Simulation summary

Q: What does r²SCAN+rVV10, from the optical spectrum give for Al2GeMo3Si3 [C2, No. 5]?
A: The plasma frequency ωp of the free electrons is 2.70 eV.

Task: estimate the r²SCAN+rVV10, from the optical spectrum result for N8Zr7 [P-1, No. 2].
Answer: plasma frequency ωp of the free electrons 4.54 eV

Q: What does r²SCAN+rVV10, from the optical spectrum give for FeB-type hafnium monosilicide [Pnma, No. 62]?
A: The plasma frequency ωp of the free electrons is 3.00 eV.

Task: estimate the r²SCAN, from the optical spectrum result for BiHfNi [F-43m, No. 216].
Answer: plasma frequency ωp of the free electrons 4.41 eV